Simulation summary

Crystal, Symmetry, Case, Functional, Result
(001) ordered Sn0.5Ge0.5O2 surface, C2/m, 14.8 Å thick, HSE12, ionization potential 9.85 eV
BaAl2Ge2, I4/mmm, "Sn_{Ge} defect, 1-in-10 replacement", PBEsol, density of states N(E) averaged over approximately EF ± 0.4 eV 0.253 states/eV per atom